DFT results

According to r2SCAN+rVV10, W₂TeS₃ in No. 194 has a density of 8.12 g/cm³, an energy above competing phases of 26 meV/atom and a cohesive energy of 5.44 eV/atom.

At the r2SCAN+rVV10 level, Bi₂AuTe₅ in No. 166 shows a volume of 30.6 Å³/atom.

According to r2SCAN, RaSnO₃ in No. 194 has a bulk modulus of 132 GPa.

At the HSE06 level, Re₃MnGa₂Al₂Si₄ in No. 99 shows a theoretical least direct gap of 1.51 eV and a theoretical band gap with spin-orbit coupling of 0.94 eV.

According to PBEsol, KNbF6 in Fm-3m has a bulk modulus of 15 GPa.

According to r2SCAN, CuBS₂ in No. 29 has an energy of formation of -0.44 eV/atom.

At the r2SCAN level, AgVMoTeO₈ in No. 14 shows a density of 4.90 g/cm³, an energy above competing phases of 44 meV/atom and a cohesive energy of 4.87 eV/atom.

According to r2SCAN, the (0 0 1) surface of SrMo₂O₇ in No. 2 (on: cation) has an adsorption energy of H2O on a metal or metalloid ion of -1.15 eV, an adsorption energy of NH3 on a metal or metalloid ion of -1.51 eV and an adsorption energy of H2O on a metal or metalloid ion less that of NH3 of 0.36 eV.

At the G₀W₀@r2SCAN level, NaGeSi₂BO₈ in No. 2 shows a theoretical band gap by G0W0 of 8.17 eV.

According to r2SCAN, MgCdAs₄ in No. 7 has a density of 4.44 g/cm³, an energy above competing phases of 41 meV/atom and a cohesive energy of 2.64 eV/atom.

At the r2SCAN level, the (010) surface of NdTaO4 in C2/c (remark: 4f levels left out) shows an ionization energy of 7.40 eV.

At the r2SCAN+rVV10 level, Ba₂CBi in No. 5 shows a density of 6.02 g/cm³ and a cohesive energy of 4.44 eV/atom.

According to r2SCAN, BaCaSi in Pnma has an energy of formation of -0.53 eV/atom.

At the r2SCAN+rVV10 level, Bi2Se in P-3m1 shows a bulk modulus of 34 GPa.

According to r2SCAN+U, the (1 0 -2) surface of Al₃VO₆ in No. 2 has an ionization energy of 4.83 eV.

According to r2SCAN, Bi₂GeTeO₈ in No. 13 has a volume of 12.3 Å³/atom.